Simulation summary

single-layer ZrS₂ stacked on single-layer GaSe in the parallel AbbA BcA arrangement (bottom-up stacking notation, uppercase anions, strained into a commensurate 1×1 cell) was studied in r2SCAN+rVV10 (remark: not checked against measurements), where its VB maximum position w.r.t. the vacuum above the slab (at 0.17 of the Γ→K segment) equals -6.073 eV, its layer 1 character of the valence-band maximum (bottom layer = 1) equals 90 %, its layer 2 character of the valence-band maximum (bottom layer = 1) equals 10 %, its conduction band minimum at M relative to the top vacuum level equals -5.246 eV, its fraction of the CBM state localized on layer 1 from the bottom equals 1 % and its fraction of the CBM state localized on layer 2 from the bottom equals 99 %.

Within DFT-r2SCAN, an O atom (bonded to 1 In and 2 Zn at 1.90 to 2.05 Å) in InGaZnO₄ in a low-density amorphous state at 5.24 g/cm³ (undefected host, quenched structure no. 7) (remark: such values missed their lab check; a learned potential made the glass) is found to have a NQCC C_Q for ¹⁷O of 5.36 MHz and an asymmetry ηQ of the quadrupole coupling tensor of 0.54.

Within DFT-HSE06, an O atom (bonded to 2 Si at 1.71 to 1.77 Å and 1 Hf at 2.13 Å; 1.5 Å from the defect's centre; 0.7 Å into the amorphous SiO2 from the interface) at an O vacancy (charge +2; 0.3 Å into the amorphous HfO2 from the interface) in a stack of amorphous HfO2 on amorphous SiO2 (remark: one small model of the interface; includes a wider rearrangement of the stack; atoms move off their sites) is found to have a net charge on O from ground-state IAO population analysis of -0.87 e.

Within ωB97M-V/SMD//B3LYP-D4, the SiCN model cluster Si(OH)₃-N(CH₃)₂ at the first transition state of its silicon–nitrogen bond cleavage by HF in aqueous medium (3 further explicit waters, etchant at 1 mol/L, associative path; at this point: Si-F forms) is found to have a Si(central)–N(leaving) Wiberg index of 0.49, an intrinsic atomic orbital (IAO) charge on the Si center of 1.87 e, a leaving N atom charge (IAO) of -0.49 e and a Wiberg bond index (WBI) for the incipient Si–F bond of 0.18.

A surface Ir atom (bonded to 9 Ir, and to C of the adsorbate; 1.2 Å below the adsorbate-free surface's top heavy atom; one of 2 alike) beside reacted GaMe3 (split into CH3Ga (on Ir) and 2 × CH3 (on Ir)) on (2×2)-O_fcc/Ir(111) at θ_O = 0.25 (at a coverage of 0.98/nm²) was studied in PBEsol ΔSCF on r2SCAN+rVV10 geometries (remark: its lab check passed, but had no case like this; other products may be lower), where its binding energy of the Ir 4f7/2 photoemission line (zero at the Fermi level, calibrated using one measured line) equals 60.39 eV and its iridium 4f7/2 core-electron binding energy shift (ΔCEBE) from the same level in the substrate equals -0.42 eV.

A Ga atom (neighbours O at 1.84, 1.85, 1.87 and 1.91 Å; nearest metal Ga at 3.20 Å; 4.09 Å from the defect) at an O vacancy (charge +1; the missing O was bonded to 4 Ga; nearest metals Ga at 1.7 Å, Ga at 2.1 Å, Ga at 2.2 Å, Ga at 2.3 Å and Ga at 3.3 Å) in amorphous Ga₂O₃ was studied in DFT-r2SCAN (remark: not checked against measurements; a learned potential made the glass; this method's Ga and In couplings were 30 to 70% too small in two measured radicals; the isotropic part lacks core polarization; this form is never the stable one in HSE06), where its ⁶⁹Ga isotropic HFC constant equals 142 MHz, its ⁶⁹Ga hyperfine tensor principal component with the smallest absolute value equals 138 MHz, its ⁶⁹Ga hyperfine principal value (intermediate in magnitude) equals 139 MHz and its largest-magnitude principal value of the ⁶⁹Ga hyperfine tensor equals 150 MHz.

wurtzite AlN with Mg on an Al site and O on an N site, paired, at the 180° domain wall on (213̄0) (IDB* structure, kink-kink separation 2.5 cells, kink-mediated wall motion using the existing kinks, charge q = 0, defect at (0.333, 0.667, 0) + (-0.333, 0.333, 0) in nonpolar-parent fractional coordinates, areal density 1/(82 Å²) on the wall) was studied in r2SCAN+rVV10, where its min. O bond length (preferred domain) equals 1.88 Å and its Bader charge on O in the energetically favoured domain equals -1.79 e.

Within a mean-field microkinetic model on optB88-vdW//rev-vdW-DF2 (worse than guessing on published processes), thermal Ru ALD on Ru(0001) using sequential pulses of (ethylbenzene)(1,3-butadiene)Ru(0), O₂ and CH₃OH (doses: 10 Pa for 2 s then 100 Pa for 10 s then 100 Pa for 10 s, with 5 s purges, PhEt: ethylbenzene) (remark: this model missed its lab check; the precursor already loosens a ligand as it lands; the model has no sink for the precursor's carbon, so any that stays limits growth) is found to have a bottom of the ALD process temperature window, scan of 50–400 °C of 175 °C.

the gas-phase dissociative ionization e⁻ + PMe3 → PMe2 + CH3⁺ + 2 e⁻ was studied in r2SCAN-D4//ωB97X-D3(BJ) (remark: not checked against measurements), where its 0 K thermochemical threshold energy equals 12.97 eV.

Zirconium on the cadmium site in zinc-blende CdS was studied in DFT-r2SCAN, where its net atomic charge of Zr from Bader analysis, defect charge state +2 equals 2.15 e.

Within DFT-r2SCAN, interstitial Fe at the Lomer edge dislocation in cubic Si (Fd3̄m, cubic) (Burgers vector 1/2⟨110⟩, line along ⟨110⟩, glide plane (001), core structure: 5/7 ring, one defect per 15.4 Å of line) (remark: this method missed its lab check; the crystal between the cell's cores is strongly sheared) is found to have a segregation energy to the dislocation with EF at VBM + 0.21 eV, sign chosen so that positive means attraction of 0.23 eV and a segregation energy to the dislocation with EF at VBM + 0.54 eV, sign chosen so that positive means attraction of 0.22 eV.

interstitial N at the coincidence interface of tetragonal MoSi2(110) with two sheets of graphene (one solute atom per 0.71 nm², matched at 4:13 surface cells, rotated by 13.9°, graphene strained by 2.1% and 1.8%) was studied in r2SCAN+rVV10 (remark: not checked against measurements; an idealized interface, with no sites tried inside the graphene), where its free-surface segregation energy from an interstitial site in bulk MoSi2 (negative if bound) (solute on the graphene fracture surface) equals 1.14 eV.

Within ωB97M-V//ωB97X-D3(BJ), F atom loss from gaseous InF₂I to form InFI (remark: not checked against measurements) is found to have a bond cleavage energy at 0 K of 4.42 eV.

Within r2SCAN+rVV10, polar o-Hf₀.₅Zr₀.₅O₂ with 6.25% of the cations replaced by Te (unstressed, disorder represented by a single Hf₁₅Zr₁₅Te₂O₆₄ quasirandom cell) is found to have an average Bader charge per Te atom of 2.48 e, an average Bader charge per Hf atom of 2.73 e, an average Bader charge per Zr atom of 2.69 e and an average Bader charge per O atom of -1.35 e.

Within PBE0-D3(BJ), gaseous TiCl3(dmae) (dmae: 2-dimethylaminoethoxo) is found to have a total dipole moment of 6.88 D, a highest occupied molecular orbital eigenvalue, ε_HOMO of -8.22 eV, a calculated HOMO/LUMO gap, ΔEH-L of 5.48 eV, a ZPE correction to the electronic energy of 396.2 kJ/mol, a standard entropy S° at 298 K of 473 J/(mol K) and a strongest infrared absorption peak, harmonic wavenumber of 1138 cm⁻¹.

Slip by 1/3[2-1-10] on (0001) in BN (P63mc) (in the shuffle set) was studied in DFT-r2SCAN (remark: not checked against measurements), where its unstable stacking fault energy γ_usf with relaxation only normal to the slip plane equals 7544 mJ/m², its fractional slip displacement at the energy maximum, relaxed only along the plane normal equals 0.5 and its ideal shear strength (atoms relaxed only normal to the slip plane) equals 95.45 GPa.